Computed values

According to r2SCAN+rVV10, the reaction AlMe3 → AlMe2* + Me* (dissociative adsorption) on SiO2(0001) (α-quartz, bare, siloxane termination) (periodic cell with a 1.44 nm² cross section) has a ZPE contribution to Ea (from the adsorbed state) of 0.05 eV, a vibrational zero-point contribution to the saddle-point energy relative to the reactants at infinite separation of 0.13 eV and a ZPE(adsorbed pre-reaction complex) − ZPE(separated reactants) of 0.07 eV.
At the r2SCAN+rVV10 level, the reaction O-Hf(C5H5)(NMe2)2* + H2O → O-Hf(C5H5)(NMe2)(OH)* + HNMe2 (co-reactant's ligand exchange; following O-H* + HfCp(NMe2)3 → O-Hf(C5H5)(NMe2)2* + HNMe2; the grafted Hf is bonded to two O and one OH of the surface) on hydroxylated m-ZrO2(001), OH_br density = 7.5 nm⁻² (br = bridging) (1.07 nm² slab cell) (remark: the saddle may be that of another motion) shows a ZPE(TS) − ZPE(adsorbed state) of -0.04 eV and a change in the transition-state energy on including ZPE, versus separated reactants of 0.07 eV.
At the r2SCAN+rVV10 level, the reaction N-H* + N-Ta(NH2)4* → (N)2Ta(NH2)3* + NH3 (condensation; following N-H* + TaCl5 → N-TaCl4* + HCl and then N-TaCl4* + NH3 → N-TaCl3(NH2)* + HCl and then N-TaCl3(NH2)* + NH3 → N-TaCl2(NH2)2* + HCl and then N-TaCl2(NH2)2* + NH3 → N-TaCl(NH2)3* + HCl and then N-TaCl(NH2)3* + NH3 → N-Ta(NH2)4* + HCl; the grafted Ta is bonded to one NH of the surface) on β-Si3N4(0001) with 6.0 NH2 and 6.0 NH per nm² (1.50 nm² cell) shows a zero-point correction to the reaction barrier of -0.02 eV.
According to r2SCAN+rVV10, the etch step (*Ge)(*Si)SiF2 + HF(g) + H2O(g) → (*Ge)SiF3 + *SiH + H2O(g) (HF breaking the Si-Si back bond, with H2O as the proton's relay; once the site has reacted with 1 HF) on (100) surface of Si0.5Ge0.5 in the 2×1 reconstruction with one H at each end of every dimer (Si site (starting bonds F 1.60, F 1.61, Si 2.35, Ge 2.39 Å) whose 2.35 Å bond is broken, cell area 1.22 nm²) (remark: one random arrangement of the alloy) has a zero-point vibrational energy (ZPVE) correction to the barrier height from the adsorbed state of -0.05 eV, a transition-state ZPVE relative to that of the separated reactants of 0.10 eV, a vibrational zero-point term in the energy of co-adsorption of both unreacted molecules of 0.15 eV and a ZPE correction to the reaction energy (separated reactants → separated products) of 0.04 eV.
According to r2SCAN+rVV10, the reaction Si-H* + GaMe3 → Si-Me* + GaHMe2 (ligand's swap with surface hydrogen) on Si(100)-(2×1), with one H on each dimer atom (1.18 nm² cell) has a ZPE contribution to Ea (from the adsorbed state) of 0.04 eV, a vibrational zero-point contribution to the saddle-point energy relative to the reactants at infinite separation of 0.06 eV, a ZPE(adsorbed pre-reaction complex) − ZPE(separated reactants) of 0.02 eV and a ZPE correction to the reaction energy from separated reactants to separated products of 0.00 eV.
At the r2SCAN+rVV10 level, the etch step (*Ge)2(*GeH)Ge(SH) + HF(g) + HF(g) → (*Ge)2(*GeH)GeF + HF(g) + H2S(g) (HF replacing SH, with a second HF as the proton's relay) on Ge(100)-(2×1), with one SH and one H on each dimer, and every SH on the same side of the row (at a site where one Ge atom starts bonded to S at 2.26, Ge at 2.45, Ge at 2.46, Ge at 2.50 Å, 1.28 nm² cell) shows a ΔE_ZPE for the barrier measured from the adsorbed state of -0.03 eV and a ZPE correction to ΔE_coads of both molecules before reaction of 0.13 eV.